DFT results

tetragonal NaTlTe2 in #140
functional: HSEsol
calculated energy band gap: 0.21 eV

cubic Mg4SiN4 in #215
functional: DFT-HSE06
calculated energy band gap: 2.79 eV